AlIn3NSb3 (space group R3m, rhombohedral), +1.2% biaxial strain in the (0001) plane by DFT (PBEsol) -> lattice parameter a 8.587 Å, unit-cell edge length c 10.30 Å, crystal density 5.685 g/cm^3, ⟨dNN⟩ 2.334 Å, shortest bond length from In to its first coordination sphere 2.280 Å, d_max from In to its first coordination shell 2.280 Å
AlW3Mo4 (space group P2, monoclinic) by DFT (r2SCAN) -> lattice parameter a 2.732 Å, unit cell dimension b 8.901 Å, unit-cell edge length c 5.239 Å, crystal density 12.76 g/cm^3, ⟨dNN⟩ 2.701 Å, lattice parameter β (conventional cell) 100.6 deg
RuCo6Ni (space group Pm), -2.25% uniaxial strain along [001] by DFT (PBEsol) -> lattice parameter a 4.337 Å, unit cell dimension b 2.487 Å, unit-cell edge length c 8.024 Å, crystal density 9.986 g/cm^3, ⟨dNN⟩ 2.408 Å, shortest bond length from Co to its first coordination sphere 2.382 Å
Ru3Ni5Ge2Si2 (space group P3m1, trigonal), +1.6% biaxial strain in the (0001) plane by DFT (PBEsol) -> lattice parameter a 4.060 Å, unit-cell edge length c 10.18 Å, crystal density 9.120 g/cm^3, ⟨dNN⟩ 2.410 Å, shortest bond length from Ru to its first coordination sphere 2.397 Å, d_max from Ru to its first coordination shell 2.881 Å
MgSiN2 (space group P3m1, trigonal), at 12 GPa by DFT (PBEsol) -> lattice parameter a 3.019 Å, unit-cell edge length c 5.158 Å, crystal density 3.279 g/cm^3, ⟨dNN⟩ 1.757 Å, average Si-site bond length (4 nearest neighbors) 1.804 Å; vs expt.: MgSiN2 (Pna21) at ambient pressure: density 3140 kg/m³ (ceramic, 300 K)
HgMnSbO4 (space group P4_322, tetragonal) by PBE+U -> lattice parameter a 6.564 Å, unit-cell edge length c 9.427 Å
B6N5As (space group Cm, monoclinic), at 12 GPa by DFT (r2SCAN) -> lattice parameter a 9.974 Å, unit cell dimension b 2.655 Å, unit-cell edge length c 6.439 Å, crystal density 4.257 g/cm^3, ⟨dNN⟩ 1.590 Å, shortest bond length from As to its first coordination sphere 1.841 Å
Fe2InO4 (space group R-3m, rhombohedral), no spin by DFT (PBEsol) -> lattice parameter a 3.215 Å, unit-cell edge length c 25.06 Å, crystal density 6.450 g/cm^3, ⟨dNN⟩ 1.932 Å; vs expt.: Fe2InO4 ((1,1)-type, R-3m): a = 3.33 Å